| Compound | Case | Functional | Remark | Result |
|---|---|---|---|---|
| amorphous SiO2 with 4.1 Si-CH3 per nm² | etch step (*O)3Si(CH3) + H2O(g) → (*O)3Si(OH) + CH4(g) (H2O replacing CH3), at the Si that starts bonded to O at 1.62, O at 1.64, O at 1.67 and C at 1.85 Å, whose 1.85 Å bond breaks, 1.45 nm² cell | HSE06-D3(BJ)//r2SCAN+rVV10 | r2SCAN+rVV10 missed its lab check on barriers; may include the release of crowding strain; one patch of a glass that a learned potential made; one site of one small amorphous model | forward barrier from the adsorbed state 2.17 eV; E_TS (relative to separated reactants) 1.82 eV; reverse activation barrier with respect to the adsorbed final state 3.19 eV |
| dimer-reconstructed Si(100)-(2×1) surface with each dimer atom capped by one H | etch step (*O)(*Si)(*SiH)SiF + HF(g) → (*O)(*SiH)SiF2 + *SiH (HF breaking the Si-Si back bond; O inserted in one of its back bonds), 1.18 nm² cell | r2SCAN+rVV10 | this method missed its lab check on barriers | activation energy E_a, referenced to the adsorbed state 1.59 eV; E_TS relative to the separated reactants 1.18 eV; reverse activation barrier, E_a,rev 2.73 eV |